DFT results

DFT (r2SCAN) gives a V_O–N complex near the o-Hf$_{0.5}$Zr$_{0.5}$O$_2$(100)/a-SiO$_2$ interface (orthorhombic Hf$_{0.5}$Zr$_{0.5}$O$_2$ side, distance to interface 1 = 0.3 Å) (remark: one site in one model; a metastable level in HSE06; the passivant doesn't stay bonded at the defect; includes a wider rearrangement of the stack; the same calculation in HSE06 missed its lab check) a thermodynamic transition level (+4/+3) with respect to the valence band maximum of orthorhombic Hf$_{0.5}$Zr$_{0.5}$O$_2$ of 0.73 eV.
hybrid DFT (HSE06) predicts that a missing oxygen atom near the interface of o-Hf$_{0.5}$Zr$_{0.5}$O$_2$(100) on a-Al$_2$O$_3$ (2.8 Å from interface 2 on the o-Hf$_{0.5}$Zr$_{0.5}$O$_2$ side, site with 2 Hf and 2 Zr neighbours) (remark: one site in one model; this method missed its lab check) has a thermodynamic transition level (+2/+1) with respect to the valence band maximum of orthorhombic Hf$_{0.5}$Zr$_{0.5}$O$_2$ of 3.81 eV, a thermodynamic (+2/+1) charge-state transition level below the CB minimum of orthorhombic-phase Hf$_{0.5}$Zr$_{0.5}$O$_2$ of 1.75 eV, a (+2/+1) charge transition level above the VBM of amorphous Al$_2$O$_3$ of 3.28 eV, an E$_c$ − E(+2/+1), amorphous Al$_2$O$_3$ of 2.16 eV, a thermodynamic transition level (+1/0) with respect to the valence band maximum of orthorhombic Hf$_{0.5}$Zr$_{0.5}$O$_2$ of 3.91 eV and a thermodynamic (+1/0) charge-state transition level below the CB minimum of orthorhombic-phase Hf$_{0.5}$Zr$_{0.5}$O$_2$ of 1.66 eV.